## the gas-phase dissociative ionization e⁻ + SiHF2I → SiF2I⁺ + H + 2 e⁻
PBE0-D3(BJ)//ωB97X-D3(BJ) results
remark: not checked against measurements
reaction threshold energy from thermochemistry at 0 K: 11.97 eV

## a 2-atom Pt cluster on bare θ-TaN(0001), ending in Ta, lowest form found, unreacted with the surface
r2SCAN+rVV10 results
remark: this method missed its lab check; the program warned about an electronic state; the slab's magnetism may be an artefact
per-atom dissociation energy of the supported cluster into isolated adatoms: -0.06 eV
detachment energy of one atom to an isolated adatom: -0.13 eV
E_form per atom (vs. bulk metal): -1.33 eV
binding energy per atom relative to free atoms (positive = bound): 7.44 eV

## one H2O molecule on free-standing graphene with a ten-atom hole (two fused rings) whose 8 rim atoms each carry one H
rev-vdW-DF2 on r2SCAN+rVV10 geometries results
remark: r2SCAN+rVV10 missed its lab check on the few such cases measured; partly strain, at r2SCAN+rVV10's lattice constant
penetration barrier relative to the physisorption minimum: 0.254 eV

## corundum (aluminium oxide), carbon dopant on an aluminum site adjacent to a calcium dopant on an aluminum site, charge 0, C1 symmetry, local vibrational mode: the highest of 3, mainly a stretch of O-C
r²SCAN results
remark: its lab check passed, but had no case like this
harmonic vibrational frequency: 1588 cm-1
harmonic frequency with ¹³C substituted for ¹²C at the defect C atom: 1545 cm-1
harmonic LVM frequency with one ¹⁶O located 1.25 Å from the defect C replaced by ¹⁸O: 1567 cm-1

## gaseous TaCl4(OMe), name: tetrachloro(methoxo)tantalum
binary-encounter-Bethe (BEB) theory on Hartree-Fock orbitals with an ωB97M-V threshold results
remark: not checked against measurements; Hartree-Fock's electronic state may differ from DFT's
kiz (Maxwellian, Te = 2 eV): 2.4e-16 m³/s
kiz (Maxwellian, Te = 3 eV): 2.6e-15 m³/s
kiz (Maxwellian, Te = 5 eV): 2.1e-14 m³/s
kiz (Maxwellian, Te = 10 eV): 1.2e-13 m³/s

## molybdenum (Mo) in Im-3m, no. 229, surface step with line direction [-111] on the (211) plane, obtained from the unreconstructed stepped (312) surface with single-layer steps and 6.6 Å terraces
LDA on rescaled PBEsol geometries results
remark: the same calculation in r2SCAN+rVV10 missed its lab check
energy to form one repeat length of step edge: 176 meV
E_step per unit length: 65.2 meV/Å

## H–Cr pair (neutral atoms, isolated), CM-frame energies, classical scattering off the repulsive wall of the lowest electronic state found
scalar-relativistic MP2 results
remark: not checked against measurements
transport cross-section σtr at E = 100 eV: 0.780 Å²
transport cross-section σtr at E = 300 eV: 0.355 Å²

## vacancy-compensated Er-doped Pca2₁ ZrO2, Er on 6.25% of cation sites and vacancies on 1.56% of O sites, film orientation (111), biaxial strain -2%, alloy model: one Zr30Er2O63 SQS, domain state: single, tensor axes: 1 = long axis, 3 = P direction from the fluorite reference
PBEsol results
remark: not checked against measurements
piezoelectric modulus e33: -1.88 C/m²
piezoelectric modulus e31: -0.68 C/m²
piezoelectric modulus e32: -1.84 C/m²
piezoelectric modulus e15: -0.07 C/m²
piezoelectric modulus e24: 0.83 C/m²

## bare ruthenium (0001) substrate, band of the skeletal bend at CH bonded to two C and Ru (mixed with the skeletal bend at C bonded to two C and N; 2 modes per cell) at the reacting site after the step aniline → NHPh* + H* (aniline dissociates at a bond to H), in-plane cell area of 1.0 nm²
r2SCAN+rVV10 results
remark: such values missed their lab check in r2SCAN+rVV10; the product may have lower forms
harmonic freq. (intensity-weighted avg.): 559 cm-1
harmonic vibrational frequency upon H-to-D isotopic substitution: 521 cm-1

## amorphous HfO2 with 6.7 OH per nm², reaction [C4H10O3P]H* + HfCl4 → [C4H10O3P]HfCl3* + HCl at a full inhibitor layer of butylphosphonic acid (bound by BuPO3H2 + OH* → PC4H10O3* + H2O; 3.3 per nm²), 1.19 nm² cell, gas at 10 Pa
transition-state theory on HSE06-D3(BJ)//r2SCAN+rVV10 results
remark: not checked against measurements; an unconfirmed saddle; one patch of a glass that a learned potential made; with estimated vibrations
Arrhenius activation energy referenced to the adsorbed state at 250 °C: 0.53 eV
log10 of the rate constant from the adsorbed state in s⁻¹ at 250 °C: 8.0
log10 of the reverse rate constant in s⁻¹ at 250 °C: 11.3
decadic logarithm of the reaction probability per incident molecule at 250 °C: 0.0

## amorphous HfO2 on amorphous SiO2, Hf atom (bonded to 6 O at 1.95 to 2.36 Å and 1 F at 2.09 Å; bonded to the added F; 1.4 Å into the amorphous HfO2 from the interface) at an O vacancy with added F (charge -1; 1.6 Å into the amorphous HfO2 from the interface) in a stack
PBEsol ΔSCF on HSE06 geometries results
remark: atoms' shifts narrowly missed their lab check; one small model of the interface; includes a wider rearrangement of the stack; atoms move off their sites; the frozen core made Hf's shifts 21% too large in test molecules
defect-induced shift in the Hf 4f binding energy of the same atom: 0.04 eV
Hf 4f ΔBE, initial-state part (with defect minus without, same atom): 0.07 eV
Hf 4f ΔBE, final-state part (with defect minus without, same atom): -0.03 eV

## gas-phase reaction GeH3(NEt2) → GeH4 + EtN=CHMe
transition-state theory on CCSD(T)//PBE0-D3(BJ) results
remark: not checked against measurements
log10[k∞(200 °C)/s⁻¹]: -21.7
log10[k∞(300 °C)/s⁻¹]: -15.5
log10[k∞(400 °C)/s⁻¹]: -11.2